At the DFT (r2SCAN) level, orthorhombic Ge3Y in Cmcm shows a DOS within ~0.2 eV of EF of 0.292 states/eV per atom.
According to PET-OMAD-S (machine-learned potential), orthorhombic NbRh5 in Cmmm (remark: without LO-TO splitting) has an ω_max(Γ) of 241 cm⁻¹.
At the MS0 level, Ba incorporated on the Sr sublattice in tetragonal AuCIrSr2 in P4/mmm (1 in 12) (remark: doubtful: it includes the strain energy of another functional's geometry) shows a ΔE_sub of 0.17 eV.
At the GAM level, the (10-10) surface of CoNi2Ga6 in P-3m1 (13.8 Å film) shows a WF of 4.20 eV.